{"compound": "potassium metal", "system": "slab cut parallel to the (110) plane, about 11 Å thick, with Pb for the outermost K", "method": "WC", "density of states within about 0.2 eV of the Fermi level [states/eV per atom]": 1.372}
{"compound": "hafnium cobalt nickel silicide (HfCoNiSi2)", "space_group": "I-4m2, #119", "method": "PBE", "density of states within about 0.2 eV of the Fermi level [states/eV per atom]": 0.586, "spin polarisation near the Fermi level [%]": 3.24, "shear modulus (Hill average) [GPa]": 88.67, "Young's modulus (Hill average) [GPa]": 228.0, "elastic constant C11 [GPa]": 263.9, "elastic constant C12 [GPa]": 109.2}
{"compound": "HfTa2C3", "space_group": "P-3m1", "method": "r2SCAN", "density of states within about 0.2 eV of the Fermi level [states/eV per atom]": 0.252}
{"compound": "Na-Bi compound NaBi", "space_group": "P4/mmm, #123", "system": "(101) slab, 16.9 Å film", "method": "LDA+SOC", "remark": "doubtful", "density of states within about 0.2 eV of the Fermi level [states/eV per atom]": 0.343}
{"compound": "α-iron", "method": "PW91", "density of states within about 0.2 eV of the Fermi level [states/eV per atom]": 0.964, "mean Fermi velocity [10⁵ m/s]": 4.037, "spin polarisation near the Fermi level [%]": 46.37, "largest spin moment on one atom [μB]": 2.212, "lab value": "ordered moment 2.2 μB (bcc, for Fe, 0 K, neutron diffraction)"}
{"compound": "WMoGe2Si2", "space_group": "Cmmm, #65", "method": "r2SCAN", "density of states within about 0.2 eV of the Fermi level [states/eV per atom]": 0.111}
{"compound": "iridium(001) surface", "system": "5.8 Å film", "method": "AM05", "density of states within about 0.2 eV of the Fermi level [states/eV per atom]": 1.236}
{"compound": "chromium nickel telluride (CrNiTe2)", "system": "slab cut parallel to the (11-20) plane, about 8 Å thick", "method": "r2SCAN", "remark": "doubtful", "density of states within about 0.2 eV of the Fermi level [states/eV per atom]": 0.436, "spin polarisation near the Fermi level [%]": -2.52, "largest spin moment on one atom [μB]": 3.460}
{"compound": "fluorite-type nickel disilicide", "method": "rev-vdW-DF2", "density of states within about 0.2 eV of the Fermi level [states/eV per atom]": 0.286, "mean Fermi velocity [10⁵ m/s]": 6.856}
{"compound": "vanadium molybdenum nitride (VMoN2)", "space_group": "P6_3/mmc, #194", "system": "(10-10) slab, 9.7 Å film", "method": "LDA", "density of states within about 0.2 eV of the Fermi level [states/eV per atom]": 0.572}
{"compound": "C40 VSi2", "space_group": "P6422", "system": "(0001) surface, 10.6 Å film", "method": "PBEsol", "density of states within about 0.2 eV of the Fermi level [states/eV per atom]": 0.655, "spin polarisation near the Fermi level [%]": -6.76, "largest spin moment on one atom [μB]": 0.961}
{"compound": "HfN", "space_group": "P63/mmc", "system": "(10-10) surface, 8.2 Å film", "method": "r2SCAN", "density of states within about 0.2 eV of the Fermi level [states/eV per atom]": 0.328}